Task: estimate the r²SCAN result for ordered Pd3PtZn0.5Cd1.5 (#107).
Answer: density of states within about 0.4 eV of the Fermi level 0.681 states/eV per atom, shear modulus (Hill average) 51.28 GPa, Young's modulus (Hill average) 139.0 GPa, Poisson's ratio (Hill average) 0.355, longitudinal speed of sound in a polycrystal 4.258 km/s and transverse speed of sound in a polycrystal 2.019 km/s

Q: What does PBEsol give for WMo3Fe8 (P3m1) (remark: doubtful)?
A: The density of states within about 0.4 eV of the Fermi level is 1.200 states/eV per atom, the spin polarisation near the Fermi level is 9.27 % and the largest spin moment on one atom is 1.037 μB.